First-principles data

Task: estimate the PET-OMAD-S (machine-learned potential) result for AuIn3Bi3 [No. 107] (remark: doubtful: it relaxed to a cell whose proportions differ from the given one's by over 8%).
Answer: formation energy 0.0 eV/atom

Q: What does r²SCANh give for Rb4ZnCdPbSn [Cm]?
A: The calculated band gap is 0.8 eV.